Relaxed structures from a DFT study of atomic C adsorbed on Ru/Si-terminated CsCl-type RuSi(110) precovered with 14.4 Si per nm²

They can include metastable forms and reference structures, such as a clean host or a free molecule. Learned potentials proposed many of the starting structures, and made any amorphous part.

A slab (CRu32Si46), relaxed in rev-vdW-DF2 with the first 32 atoms held:
79
Lattice="10.1525 0 0 -3.3842 9.5719 0 0 0 22.5" pbc="T T F"
Ru 0.846 1.196 6
Si 3.384 1.196 6
Ru 5.922 1.196 6
Si 8.46 1.196 6
Si 0 3.59 6
Ru 2.538 3.59 6
Si 5.076 3.59 6
Ru 7.614 3.59 6
Ru -0.846 5.982 6
Si 1.692 5.982 6
Ru 4.23 5.982 6
Si 6.768 5.982 6
Si -1.692 8.375 6
Ru 0.846 8.375 6
Si 3.384 8.375 6
Ru 5.922 8.375 6
Si 0 0 8.072
Ru 2.538 0 8.072
Si 5.076 0 8.072
Ru 7.614 0 8.072
Ru -0.846 2.393 8.072
Si 1.692 2.393 8.072
Ru 4.23 2.393 8.072
Si 6.768 2.393 8.072
Si -1.692 4.786 8.072
Ru 0.846 4.786 8.072
Si 3.384 4.786 8.072
Ru 5.922 4.786 8.072
Ru -2.538 7.179 8.072
Si 0 7.179 8.072
Ru 2.538 7.179 8.072
Si 5.076 7.179 8.072
Si 3.41 1.234 10.128
Ru 5.908 1.188 10.125
Ru 2.53 3.598 10.129
Si 5.099 3.629 10.142
Ru 7.617 3.587 10.12
Ru 4.242 5.996 10.122
Si 6.776 5.996 10.127
Si 3.351 8.32 10.135
Ru 0.83 8.369 10.127
Ru 0.853 1.203 10.158
Si 8.424 1.15 10.168
Si -0.032 3.535 10.178
Si 1.655 5.926 10.16
Ru -0.892 6.01 10.212
Si -1.673 8.403 10.184
Ru 5.996 8.36 10.19
Si 0.005 7.207 12.143
Si 0.019 0.093 12.188
Ru 2.657 0.148 12.244
Ru 9.127 2.269 12.233
Si 1.706 2.371 12.205
Si 6.723 2.4 12.152
Ru 4.302 2.539 12.204
Ru 0.752 4.599 12.236
Si 3.423 4.805 12.179
Si 8.466 4.761 12.212
Ru 6.013 4.897 12.175
Ru 2.425 7.02 12.179
Si 5.109 7.139 12.188
Ru 4.121 9.379 12.166
Si 1.719 9.544 12.15
Ru -2.471 7.391 12.486
Si 6.362 0.452 14.349
Si 4.025 1.043 14.319
Si 3.377 6.075 14.425
Si 1.185 6.897 14.369
Si -0.512 8.511 14.375
Si -0.237 1.56 14.494
Si 7.719 2.373 14.475
Si 1.366 3.276 14.519
Si 3.846 3.533 14.481
Si 6.186 4.236 14.534
Si -0.152 5.012 14.513
Si 4.359 8.176 14.454
Si 6.588 8.752 14.525
Si 7.811 5.904 14.643
C -2.122 7.71 14.836

A slab (CRu32Si46), relaxed in rev-vdW-DF2 with the first 32 atoms held:
79
Lattice="10.1525 0 0 -3.3842 9.5719 0 0 0 22.5" pbc="T T F"
Ru 0.846 1.196 6
Si 3.384 1.196 6
Ru 5.922 1.196 6
Si 8.46 1.196 6
Si 0 3.59 6
Ru 2.538 3.59 6
Si 5.076 3.59 6
Ru 7.614 3.59 6
Ru -0.846 5.982 6
Si 1.692 5.982 6
Ru 4.23 5.982 6
Si 6.768 5.982 6
Si -1.692 8.375 6
Ru 0.846 8.375 6
Si 3.384 8.375 6
Ru 5.922 8.375 6
Si 0 0 8.072
Ru 2.538 0 8.072
Si 5.076 0 8.072
Ru 7.614 0 8.072
Ru -0.846 2.393 8.072
Si 1.692 2.393 8.072
Ru 4.23 2.393 8.072
Si 6.768 2.393 8.072
Si -1.692 4.786 8.072
Ru 0.846 4.786 8.072
Si 3.384 4.786 8.072
Ru 5.922 4.786 8.072
Ru -2.538 7.179 8.072
Si 0 7.179 8.072
Ru 2.538 7.179 8.072
Si 5.076 7.179 8.072
Ru 0.84 1.197 10.147
Ru 5.897 1.199 10.132
Ru 2.531 3.583 10.131
Si 5.082 3.613 10.137
Ru 7.617 3.573 10.111
Ru 4.213 5.995 10.112
Si 6.789 6.012 10.127
Si 3.365 8.337 10.149
Ru 0.848 8.357 10.129
Ru 5.945 8.363 10.139
Si 3.393 1.219 10.18
Si 8.433 1.174 10.173
Si -0.026 3.545 10.183
Si 1.675 5.943 10.176
Ru -0.849 5.972 10.15
Si -1.675 8.392 10.188
Ru 5.962 4.865 12.101
Ru 2.599 0.049 12.199
Si 5.083 0.022 12.192
Si 10.141 0.011 12.227
Si 1.696 2.346 12.243
Ru 9.199 2.289 12.232
Si 6.745 2.416 12.199
Ru 4.262 2.51 12.227
Ru 0.782 4.641 12.238
Si -1.692 4.786 12.226
Si 3.366 4.81 12.178
Ru 2.487 7.084 12.222
Si 0.02 7.174 12.189
Si 5.107 7.185 12.249
Ru 4.164 9.459 12.158
Ru -2.487 7.235 12.266
Si 6.541 0.642 14.402
Si 3.615 6.503 14.441
Si 4.361 1.492 14.492
Si 7.815 2.591 14.496
Si 3.913 3.895 14.525
Si 6.323 4.41 14.473
Si 0.008 5.293 14.519
Si 1.355 7.213 14.487
Si -2.325 8.404 14.49
Si 4.832 8.638 14.516
Si -0.246 1.628 14.592
Si 1.389 3.405 14.571
Si 7.919 6.08 14.593
Si -0.124 9.059 14.591
C 6.426 9.413 15.021

A slab (CRu32Si46), relaxed in rev-vdW-DF2 with the first 32 atoms held:
79
Lattice="10.1525 0 0 -3.3842 9.5719 0 0 0 22.5" pbc="T T F"
Ru 0.846 1.196 6
Si 3.384 1.196 6
Ru 5.922 1.196 6
Si 8.46 1.196 6
Si 0 3.59 6
Ru 2.538 3.59 6
Si 5.076 3.59 6
Ru 7.614 3.59 6
Ru -0.846 5.982 6
Si 1.692 5.982 6
Ru 4.23 5.982 6
Si 6.768 5.982 6
Si -1.692 8.375 6
Ru 0.846 8.375 6
Si 3.384 8.375 6
Ru 5.922 8.375 6
Si 0 0 8.072
Ru 2.538 0 8.072
Si 5.076 0 8.072
Ru 7.614 0 8.072
Ru -0.846 2.393 8.072
Si 1.692 2.393 8.072
Ru 4.23 2.393 8.072
Si 6.768 2.393 8.072
Si -1.692 4.786 8.072
Ru 0.846 4.786 8.072
Si 3.384 4.786 8.072
Ru 5.922 4.786 8.072
Ru -2.538 7.179 8.072
Si 0 7.179 8.072
Ru 2.538 7.179 8.072
Si 5.076 7.179 8.072
Ru 0.861 1.187 10.115
Ru 5.955 1.195 10.109
Ru 2.533 3.611 10.114
Ru 5.92 8.357 10.142
Si 3.365 1.158 10.151
Si 8.476 1.223 10.158
Si 0.012 3.619 10.165
Si 5.075 3.578 10.159
Ru 7.623 3.604 10.169
Ru -0.868 5.998 10.155
Si 1.699 6.017 10.173
Ru 4.235 5.98 10.162
Si 6.756 5.969 10.203
Si -1.699 8.355 10.18
Ru 0.836 8.389 10.155
Si 3.4 8.398 10.175
Ru 4.22 2.309 12.124
Si 1.76 2.454 12.115
Si 6.728 9.561 12.097
Si 5.09 0.007 12.168
Ru 7.661 0.086 12.219
Ru -0.706 2.426 12.22
Si 6.777 2.383 12.18
Si 3.353 4.767 12.176
Ru 0.874 4.889 12.208
Si -0.014 7.2 12.213
Si 5.07 7.18 12.228
Ru 2.583 7.269 12.249
Ru 5.853 4.715 12.289
Si 8.455 4.758 12.253
Ru 7.59 7.164 12.291
Ru -0.896 9.544 12.271
Si 0.709 2.081 14.364
Si 1.965 4.087 14.392
Si 3.469 0.218 14.541
C 1.639 0.423 14.452
Si 7.027 1.121 14.503
Si 4.808 2.08 14.509
Si 8.594 2.841 14.528
Si 4.49 4.495 14.506
Si 0.38 5.835 14.493
Si 1.573 7.836 14.525
Si -2.814 8.493 14.461
Si 5.009 8.823 14.49
Si 6.94 4.59 14.573
Si 3.728 6.878 14.555
Si -1.886 6.431 14.676

A slab (CRu32Si46), relaxed in rev-vdW-DF2 with the first 32 atoms held:
79
Lattice="10.1525 0 0 -3.3842 9.5719 0 0 0 22.5" pbc="T T F"
Ru 0.846 1.196 6
Si 3.384 1.196 6
Ru 5.922 1.196 6
Si 8.46 1.196 6
Si 0 3.59 6
Ru 2.538 3.59 6
Si 5.076 3.59 6
Ru 7.614 3.59 6
Ru -0.846 5.982 6
Si 1.692 5.982 6
Ru 4.23 5.982 6
Si 6.768 5.982 6
Si -1.692 8.375 6
Ru 0.846 8.375 6
Si 3.384 8.375 6
Ru 5.922 8.375 6
Si 0 0 8.072
Ru 2.538 0 8.072
Si 5.076 0 8.072
Ru 7.614 0 8.072
Ru -0.846 2.393 8.072
Si 1.692 2.393 8.072
Ru 4.23 2.393 8.072
Si 6.768 2.393 8.072
Si -1.692 4.786 8.072
Ru 0.846 4.786 8.072
Si 3.384 4.786 8.072
Ru 5.922 4.786 8.072
Ru -2.538 7.179 8.072
Si 0 7.179 8.072
Ru 2.538 7.179 8.072
Si 5.076 7.179 8.072
Ru 5.89 1.201 10.125
Ru 2.538 3.581 10.13
Si 5.08 3.607 10.133
Ru 7.611 3.574 10.098
Ru -0.838 5.965 10.137
Ru 4.217 5.995 10.106
Si 6.791 6.012 10.121
Si 3.373 8.345 10.146
Ru 0.848 8.358 10.131
Ru 5.942 8.372 10.147
Ru 0.846 1.195 10.156
Si 3.38 1.21 10.188
Si 8.447 1.177 10.169
Si -0.018 3.554 10.176
Si 1.685 5.949 10.169
Si -1.683 8.402 10.211
Ru 5.963 4.861 12.09
Ru 2.605 0.019 12.238
Si 5.066 0.025 12.2
Si 1.679 2.325 12.246
Si 6.743 2.416 12.176
Ru 9.199 2.354 12.21
Ru 4.261 2.503 12.234
Ru 0.814 4.669 12.237
Si -1.691 4.792 12.228
Si 3.367 4.804 12.152
Si 0.048 7.146 12.168
Ru 2.521 7.096 12.218
Si 5.123 7.196 12.213
Ru 4.144 9.508 12.162
Ru -2.461 7.196 12.25
Si 10.073 0.019 12.486
Si 6.649 0.738 14.437
Si 3.709 6.525 14.415
Si -2.102 8.452 14.377
Si 4.482 1.598 14.532
Si -0.119 1.814 14.527
Si 7.916 2.678 14.5
Si 1.531 3.548 14.541
Si 4.024 3.968 14.511
Si 6.429 4.491 14.454
Si 0.105 5.388 14.526
Si 1.48 7.287 14.501
Si 4.888 8.685 14.453
Si -2.135 6.154 14.634
C 6.576 9.514 14.554
Si 0.047 9.15 14.655

A slab (Ru32Si46), relaxed in rev-vdW-DF2 with the first 32 atoms held:
78
Lattice="10.1525 0 0 -3.3842 9.5719 0 0 0 22.5" pbc="T T F"
Ru 0.846 1.196 6
Si 3.384 1.196 6
Ru 5.922 1.196 6
Si 8.46 1.196 6
Si 0 3.59 6
Ru 2.538 3.59 6
Si 5.076 3.59 6
Ru 7.614 3.59 6
Ru -0.846 5.982 6
Si 1.692 5.982 6
Ru 4.23 5.982 6
Si 6.768 5.982 6
Si -1.692 8.375 6
Ru 0.846 8.375 6
Si 3.384 8.375 6
Ru 5.922 8.375 6
Si 0 0 8.072
Ru 2.538 0 8.072
Si 5.076 0 8.072
Ru 7.614 0 8.072
Ru -0.846 2.393 8.072
Si 1.692 2.393 8.072
Ru 4.23 2.393 8.072
Si 6.768 2.393 8.072
Si -1.692 4.786 8.072
Ru 0.846 4.786 8.072
Si 3.384 4.786 8.072
Ru 5.922 4.786 8.072
Ru -2.538 7.179 8.072
Si 0 7.179 8.072
Ru 2.538 7.179 8.072
Si 5.076 7.179 8.072
Si 3.411 1.227 10.134
Ru 2.536 3.591 10.142
Si 5.086 3.613 10.133
Ru 7.606 3.585 10.125
Si 6.795 6.013 10.134
Si -1.683 8.399 10.133
Ru 0.838 8.371 10.125
Ru 5.92 8.377 10.142
Ru 0.846 1.192 10.152
Ru 5.913 1.189 10.153
Si 8.438 1.15 10.17
Si -0.023 3.545 10.165
Si 1.669 5.936 10.169
Ru -0.855 5.975 10.153
Ru 4.23 5.977 10.152
Si 3.361 8.331 10.165
Si 6.73 2.431 12.129
Si -0.039 7.218 12.129
Si 0.03 0.017 12.235
Ru 2.614 0.113 12.207
Ru 9.146 2.259 12.217
Si 1.713 2.364 12.167
Ru 4.294 2.518 12.23
Ru 0.759 4.612 12.229
Si -1.671 4.745 12.173
Si 3.414 4.803 12.235
Ru 5.998 4.9 12.206
Ru 2.377 7.045 12.215
Si 5.097 7.15 12.168
Ru -2.475 7.303 12.23
Ru 4.143 9.397 12.229
Si 1.713 9.529 12.173
Si 3.986 0.91 14.289
Si 7.37 5.699 14.287
Si 7.698 1.981 14.384
Si 1.101 3.15 14.432
Si 6.008 3.724 14.406
Si 0.929 6.763 14.382
Si 4.485 7.937 14.433
Si -0.76 8.508 14.408
Si 6.297 0.103 14.459
Si -0.217 1.194 14.465
Si 3.624 3.359 14.527
Si -0.474 4.886 14.46
Si 3.168 5.981 14.464
Si 7.008 8.148 14.526
